Calculated properties

According to GGA-PBEsol, Ti₃VO₈ (C2/m) (-1.5% equibiaxial strain in (100)) has an a-axis lattice constant of 9.331 Å, a cell length b of 5.739 Å, a c-axis length of 4.509 Å, a crystallographic density Dx of 4.436 g/cm3, a nearest-neighbor distance averaged over all atoms of 1.912 Å and a shortest Ti–X distance (X in the first shell) of 1.918 Å. According to GGA-PBEsol, HfRuTi₂O₈ (P2) (remark: doubtful: the average over energy may be far from the value at the Fermi level itself, and can even change the other way) has a spin polarization ratio near the Fermi energy of -71.36 %. According to PBEsol+D3, CsO3Cl (P21/m) has a computed E_gap of 5.17 eV. At the PET-OMAD-S (machine-learned potential) level, K₂P₄S₇ (C2/c) (remark: without LO-TO splitting) shows a top zone-centre optical mode of 504 cm⁻¹. At the GGA-PBEsol level, Ag₂Cu₃InSn₂ (Pm) (uniaxial strain ∥ [010]: -1%) shows a DOS near EF (about ±0.2 eV) of 0.295 states/eV per atom. At the GGA-PBE level, Ga₂S₂Se (Imm2) (-1.2% equibiaxial strain in (100)) shows a maximum distance from Ga to its first-shell neighbors of 2.371 Å and a (100) out-of-plane strain of 0.257 %. According to PBEsol+D3(BJ), WMoTe₄ (P6̄m2) (remark: without LO-TO splitting) has a top zone-centre optical mode of 296 cm⁻¹. According to r²SCAN, a sheet of Bi2Te3 (+2% biaxial strain in its plane) has an ionization energy of 5.70 eV.